Relaxed structures from a DFT study of Er on Al's site in InAlP2 (P-4m2)

They can include metastable forms and reference structures, such as a clean host or a free molecule. Learned potentials proposed many of the starting structures, and made any amorphous part.

A periodic cell (Al11ErIn12P24), relaxed in r2SCAN with forces of up to 0.10 eV/Å left:
48
Lattice="-4.0164 -8.0328 -5.6938 4.0164 -8.0328 5.6938 -8.0328 4.0164 5.6938" pbc="T T T"
Al -6.116 -6.038 -2.878
P -2.041 -12.085 -1.575
P -6.006 -4.037 -1.584
P -6.019 -8.025 -1.548
P -2 -8.243 -1.404
P -2.006 -3.821 -1.42
In -0.037 -12.028 -0.052
In -8.024 -8.026 0.001
In -8.002 -4.045 -0.039
In -4.056 -3.982 0.04
In -4.05 -8.06 0.051
P -0.208 -14.061 1.429
P -7.812 -2.001 1.432
P 0.006 -6.023 1.53
P -4.044 -10.067 1.584
P -0.003 -10.08 1.565
P -8.018 -6.022 1.554
P -4.011 -6.018 1.552
P -3.955 -1.979 1.574
P 0.039 -1.975 1.576
Al -2.018 -10.045 2.843
Al -1.991 -6.011 2.827
Al -6.047 -10.051 2.865
Al 1.988 -9.993 2.852
Al -10.018 -6.078 2.858
Al -6.014 -6.018 2.85
Er -10.037 -2.021 2.851
Al -5.939 -1.989 2.855
Al -1.962 -2.002 2.859
P -6.027 -8.03 4.142
P -1.991 -8.018 4.105
P 1.973 -8.002 4.115
P -6.012 -4.007 4.142
P -1.998 -4.015 4.135
P -6.036 -12.053 4.159
P -6.025 0.012 4.157
In 3.971 -8.064 5.649
In -3.988 -7.996 5.652
In -0.011 -8.029 5.691
In -7.984 -4.052 5.737
In -4.002 -4.012 5.686
In -0.006 -4.018 5.698
In -7.998 0.039 5.74
P -4.048 -6.016 7.239
P -0.086 -6.025 7.239
P -4.015 -2.007 7.236
Al -2.06 -6.021 8.549
Al -6.027 -2.011 8.515

A periodic cell (Al11ErIn12P24, charge +2), relaxed in r2SCAN with forces of up to 0.25 eV/Å left:
48
Lattice="-4.0164 -8.0328 -5.6938 4.0164 -8.0328 5.6938 -8.0328 4.0164 5.6938" pbc="T T T"
P -3.509 -6.587 -3.344
Al -5.886 -6.169 -2.705
P -2.49 -8.1 -1.759
P -5.967 -4.082 -1.617
P -2.102 -12.045 -1.548
P -6.165 -8.133 -1.452
P -2.106 -3.701 -1.528
In -8.014 -4.088 -0.146
In -0.07 -8.055 0.023
In -4.063 -3.975 0.022
In -0.089 -3.878 -0.012
In -4.229 -8.078 0.13
In -11.954 -3.981 0.127
P -7.679 -2.009 1.187
P -8.094 -6.023 1.493
P -4.042 -6 1.54
P -0.073 -5.971 1.463
P -3.881 -1.991 1.54
P -4.043 -10.086 1.603
P -0.012 -10.047 1.581
P -0.034 -2.032 1.57
Al -5.881 -1.983 2.689
Al -6.084 -10.076 2.82
Al -10.085 -6.099 2.758
Al -6.083 -6.009 2.759
Al -2.034 -6.022 2.822
Al 1.969 -5.997 2.811
Al -2.043 -10.067 2.879
Al -1.983 -2.057 2.917
Er -9.08 -1.893 3.345
P -6.172 -3.974 4.037
P -6.064 -12.062 4.122
P -5.998 -8.031 4.066
P -1.946 -8.016 4.082
P -6.156 -0.028 4.054
P 2.069 -7.879 4.224
P -2.045 -4.062 4.169
In -8.025 -7.727 5.437
In -3.97 -7.936 5.6
In -4.117 -3.975 5.643
In 0.013 -8.013 5.698
In -4.197 -0.028 5.68
In -0.062 -4.064 5.768
P -4.013 -5.975 7.187
P -4.083 -2.002 7.229
P 0.106 -6.061 7.306
Al -1.996 -6.022 8.5
Al -5.944 -5.812 8.565

A periodic cell (Al23ErIn24P48), relaxed in r2SCAN:
96
Lattice="0 8.0328 11.3876 8.0328 -12.0491 0 8.0328 12.0491 0" pbc="T T T"
In 8.038 -0.001 0
In 12.043 -0.001 0
P 7.82 -10.044 1.417
P 4.221 2.01 1.419
P 8.03 -6.016 1.549
P 12.044 -2.006 1.549
P 8.076 2.007 1.538
P 11.997 2.009 1.539
P 4.012 6.033 1.55
P 8.031 6.011 1.542
P 12.047 6.014 1.54
P 4.011 -2.027 1.555
P 8.031 -2.004 1.551
P 8.034 10.021 1.556
Al 6.017 -6.031 2.842
Al 6.023 -2.012 2.848
Al 10.037 -1.971 2.846
Al 6.096 2.006 2.829
Al 13.976 2.004 2.827
Al 6.024 6.021 2.841
Al 10.038 5.976 2.836
Al 6.019 10.038 2.846
Al 10.037 -5.926 2.853
Er 2.002 2.005 2.865
Al 10.035 2.001 2.85
Al 10.038 9.937 2.863
P 6.023 -4.023 4.139
P 6.029 0 4.139
P 14.053 -0.001 4.139
P 6.029 4.011 4.136
P 10.039 3.991 4.141
P 14.049 4.009 4.136
P 10.04 7.948 4.147
P 6.024 8.028 4.138
P 10.041 -3.945 4.152
P 10.04 0.013 4.155
P 2.01 4.251 4.263
P 10.037 11.812 4.273
In 8.028 -4.013 5.695
In 4.051 -0.039 5.732
In 8.031 -0.005 5.7
In 12.051 -0.005 5.699
In 8.036 4.009 5.688
In 12.042 4.01 5.687
In 4.05 4.059 5.727
In 16.032 4.062 5.719
In 4.019 8.039 5.695
In 8.031 8.016 5.692
In 12.048 8.017 5.692
In 7.995 12.009 5.737
P 4.007 2.014 7.224
P 8.029 2.007 7.244
P 12.049 2.007 7.242
P 8.036 6.007 7.239
P 12.038 6.008 7.239
P 8.036 14.068 7.221
P 8.014 -6 7.273
P 8.032 -2.011 7.25
P 4.031 6.052 7.273
P 4.011 10.04 7.252
P 8.015 10.003 7.268
P 12.059 10.006 7.265
Al 6.028 -2.023 8.546
Al 10.036 -2.011 8.547
Al 6.009 2.017 8.521
Al 10.038 2.007 8.539
Al 2.005 6.026 8.548
Al 6.041 6.02 8.543
Al 10.036 6.014 8.539
Al 14.031 6.018 8.539
Al 6.012 10.024 8.55
Al 10.036 10.032 8.542
Al 6.033 14.066 8.52
Al 10.036 14.061 8.53
P 6 0.011 9.798
P 10.038 0.001 9.838
P 2.005 4.013 9.834
P 6.026 4.012 9.83
P 10.041 4.011 9.838
P 14.056 4.012 9.829
P 2.004 8.031 9.846
P 6.045 8.012 9.829
P 10.042 8.022 9.831
P 14.032 8.014 9.821
P 6.045 12.06 9.797
P 10.038 12.051 9.82
In 7.995 0.037 11.346
In 4.048 12.089 11.345
In 4.017 4.008 11.381
In 8.031 4.022 11.386
In 12.051 4.02 11.385
In 4.043 7.988 11.357
In 16.031 7.986 11.356
In 8.031 12.045 11.375
In 12.045 12.046 11.374
In 8.028 16.056 11.384

A periodic cell (Al11ErIn12P24), relaxed in HSE06 with forces of up to 0.13 eV/Å left:
48
Lattice="-4.0164 -8.0328 -5.6938 4.0164 -8.0328 5.6938 -8.0328 4.0164 5.6938" pbc="T T T"
Al -6.114 -6.037 -2.874
P -2.039 -12.085 -1.574
P -6.009 -4.038 -1.576
P -6.024 -8.025 -1.543
P -2.002 -8.264 -1.389
P -2.003 -3.797 -1.4
In -0.038 -12.024 -0.05
In -8.026 -8.027 0.005
In -8.003 -4.046 -0.039
In -4.054 -3.978 0.046
In -4.052 -8.065 0.054
P -0.23 -14.062 1.405
P -7.792 -2 1.409
P -4.012 -6.018 1.548
P 0.004 -6.022 1.528
P -4.043 -10.071 1.579
P -0.001 -10.073 1.562
P -8.02 -6.021 1.552
P -3.958 -1.974 1.571
P 0.034 -1.977 1.572
Al -2.017 -10.05 2.843
Al -1.992 -6.011 2.829
Al -6.044 -10.05 2.865
Al 1.99 -9.988 2.853
Al -10.023 -6.082 2.857
Al -6.014 -6.021 2.851
Er -10.037 -2.017 2.85
Al -5.939 -1.99 2.853
Al -1.966 -2.001 2.86
P -6.026 -8.032 4.147
P -1.99 -8.02 4.101
P 1.973 -8.001 4.117
P -6.01 -4.009 4.142
P -2.002 -4.014 4.139
P -6.038 -12.053 4.158
P -6.022 0.011 4.156
In 3.97 -8.066 5.647
In -3.98 -7.993 5.648
In -0.012 -8.026 5.689
In -7.983 -4.051 5.736
In -4.005 -4.013 5.691
In -0.005 -4.022 5.697
In -7.993 0.039 5.742
P -4.045 -6.018 7.238
P -0.08 -6.026 7.237
P -4.016 -2.007 7.237
Al -2.054 -6.022 8.547
Al -6.029 -2.01 8.518

A periodic cell (Al11ErIn12P24, charge +2), relaxed in HSE06 with forces of up to 0.15 eV/Å left:
48
Lattice="-4.0164 -8.0328 -5.6938 4.0164 -8.0328 5.6938 -8.0328 4.0164 5.6938" pbc="T T T"
P -3.522 -6.606 -3.362
Al -5.889 -6.184 -2.715
P -2.525 -8.093 -1.781
P -5.963 -4.092 -1.629
P -2.106 -12.046 -1.541
P -2.11 -3.673 -1.497
P -6.176 -8.133 -1.443
In -8.004 -4.096 -0.15
In -4.075 -3.974 0.025
In -0.082 -3.884 -0.006
In -4.23 -8.079 0.126
In -0.022 -8.047 0.054
In -11.956 -3.994 0.126
P -7.664 -2.011 1.172
P -8.092 -6.019 1.496
P -4.043 -6 1.531
P -0.067 -5.967 1.466
P -3.886 -1.985 1.539
P -4.054 -10.087 1.599
P -0.014 -10.062 1.577
P -0.038 -2.029 1.571
Al -5.883 -1.977 2.697
Al -6.091 -10.085 2.826
Al -10.093 -6.098 2.76
Al -6.077 -6.006 2.763
Al -2.036 -6.024 2.82
Al 1.979 -5.995 2.817
Al -2.051 -10.069 2.873
Al -1.989 -2.058 2.921
Er -9.124 -1.877 3.323
P -6.167 -3.973 4.047
P -6.065 -12.07 4.134
P -5.978 -8.034 4.063
P -1.938 -8.018 4.08
P -6.16 -0.025 4.066
P 2.075 -7.873 4.232
P -2.044 -4.066 4.174
In -8.017 -7.701 5.405
In -3.952 -7.931 5.595
In -4.109 -3.985 5.643
In 0.019 -8.01 5.698
In -4.201 -0.025 5.689
In -0.063 -4.066 5.77
P -4.011 -5.979 7.189
P -4.083 -2.01 7.22
P 0.109 -6.061 7.303
Al -1.991 -6.025 8.501
Al -5.946 -5.806 8.565

A periodic cell (Al11ErIn12P24), relaxed in DD-RSH-CAM with forces of up to 0.17 eV/Å left:
48
Lattice="-4.0164 -8.0328 -5.6938 4.0164 -8.0328 5.6938 -8.0328 4.0164 5.6938" pbc="T T T"
Al -6.12 -6.038 -2.875
P -2.04 -12.088 -1.58
P -6.007 -4.04 -1.585
P -6.024 -8.025 -1.549
P -2.002 -8.275 -1.387
P -2.003 -3.787 -1.4
In -0.039 -12.022 -0.053
In -8.026 -8.027 0.004
In -8 -4.047 -0.042
In -4.056 -3.976 0.048
In -4.055 -8.066 0.057
P -0.239 -14.062 1.405
P -7.782 -1.999 1.409
P 0.003 -6.023 1.532
P -4.044 -10.072 1.587
P -0.001 -10.076 1.569
P -8.02 -6.021 1.557
P -4.012 -6.018 1.554
P -3.954 -1.973 1.577
P 0.035 -1.975 1.579
Al -2.017 -10.05 2.844
Al -1.992 -6.01 2.828
Al -6.045 -10.051 2.866
Al 1.99 -9.983 2.853
Al -10.021 -6.087 2.858
Al -6.014 -6.021 2.851
Er -10.037 -2.018 2.85
Al -5.933 -1.99 2.855
Al -1.963 -2.001 2.862
P -6.026 -8.031 4.141
P -1.988 -8.02 4.094
P 1.971 -7.998 4.111
P -6.01 -4.008 4.136
P -2.001 -4.014 4.133
P -6.038 -12.053 4.153
P -6.022 0.011 4.15
In 3.968 -8.068 5.645
In -3.978 -7.991 5.645
In -0.013 -8.026 5.689
In -7.98 -4.054 5.738
In -4.004 -4.013 5.691
In -0.005 -4.021 5.698
In -7.991 0.041 5.744
P -4.047 -6.018 7.243
P -0.085 -6.026 7.242
P -4.016 -2.007 7.242
Al -2.057 -6.022 8.548
Al -6.029 -2.01 8.516

A periodic cell (Al11ErIn12P24, charge +2), relaxed in DD-RSH-CAM with forces of up to 0.13 eV/Å left:
48
Lattice="-4.0164 -8.0328 -5.6938 4.0164 -8.0328 5.6938 -8.0328 4.0164 5.6938" pbc="T T T"
P -3.516 -6.591 -3.353
Al -5.885 -6.185 -2.716
P -2.52 -8.094 -1.78
P -5.962 -4.094 -1.638
P -2.107 -12.048 -1.544
P -2.113 -3.673 -1.51
P -6.177 -8.133 -1.448
In -8.006 -4.1 -0.156
In -4.076 -3.974 0.024
In -0.086 -3.874 -0.004
In -4.231 -8.078 0.129
In -0.041 -8.06 0.051
In -11.957 -3.98 0.128
P -7.651 -2.013 1.165
P -8.093 -6.019 1.501
P -4.045 -5.999 1.541
P -0.068 -5.968 1.464
P -3.878 -1.987 1.545
P -4.052 -10.088 1.606
P -0.011 -10.07 1.59
P -0.034 -2.02 1.58
Al -5.876 -1.979 2.694
Al -6.091 -10.085 2.824
Al -10.088 -6.098 2.765
Al -6.081 -6.006 2.765
Al -2.034 -6.023 2.816
Al 1.975 -5.993 2.813
Al -2.05 -10.069 2.875
Al -1.984 -2.058 2.924
Er -9.098 -1.88 3.329
P -6.177 -3.97 4.04
P -6.07 -12.07 4.125
P -5.982 -8.036 4.057
P -1.938 -8.016 4.071
P -6.166 -0.027 4.056
P 2.072 -7.867 4.227
P -2.045 -4.067 4.169
In -8.017 -7.726 5.423
In -3.955 -7.929 5.591
In -4.116 -3.982 5.64
In 0.016 -8.011 5.699
In -4.207 -0.025 5.687
In -0.064 -4.067 5.772
P -4.012 -5.977 7.193
P -4.084 -2.009 7.226
P 0.109 -6.063 7.311
Al -1.994 -6.026 8.5
Al -5.944 -5.801 8.568
